Computed values

Formula	Symmetry	Case	Method	Remark	Intrinsic diffusion activation energy (equilibrium vacancies) [eV]	Ea for diffusion at constant cv [eV]
Os	#194	cadmium diffusing by the vacancy mechanism, occupying the Os lattice site, associated with a missing Os atom	RPBE on r2SCAN geometries	the same calculation in r2SCAN missed its lab check on differences between solutes	5.43	2.35